Computed values

Crystal & Space group & observed & Method & Remark & Result \\
\hline
Cu2CdSiS4(001) surface & #121 & - & r2SCAN & - & surface energy per unit area 0.39 J m⁻² \\
GaSn2Br5 & #63 & - & r2SCAN & - & V/N 38.0 Å³/atom \\
TaSbO4F2 & #5 & - & r2SCAN & - & formation enthalpy -2.52 eV/atom \\
Sr3Te2Br2 & #199 & - & r2SCAN+rVV10 & - & V/N 34.3 Å³/atom \\
MoSi2-type Au2Al & #139 & - & r2SCAN & - & shear elastic modulus 30 GPa; Young's modulus of elasticity 85 GPa \\
Sc7IrMo8O32 & #12 & - & r2SCAN+U & with a line 84% as strong at 500 cm⁻¹ & wavenumber of the strongest IR band 289 cm^-1 \\
BaCaSiO4 & #62 & - & PBEsol, at the ground state's structure & - & Ce(III) 5d level depth below EC (est.) 1.13 eV \\
MgRhIr2O8(010) surface & #71 & - & r2SCAN & - & surface energy per unit area 1.03 J m⁻² \\
Sn2Te5 & C2/m & - & HSE06 & - & computed bandgap 0.39 eV \\
Co2Ga3 & #164 & - & r2SCAN & the magnetic order is undecided & highest magnetic moment on any atom 0.71 μ_B; saturation magnetization 0.23 T; modulus of the electron spin polarization P(EF) 43 %; magnetic energy difference ΔE = E_other − EFM (lowest-energy other order) 1 meV per magnetic atom \\
NiAs-type magnesium polonide & - & density = 6.7 g/cm³ (NiAs type, calculated from lattice parameters) & r2SCAN+rVV10 & - & ρ_calc 6.80 g/cm³; cohesive energy Ec 2.85 eV/atom \\
BaW2O7 & #147 & - & r2SCAN+rVV10 & - & incompressibility 84 GPa \\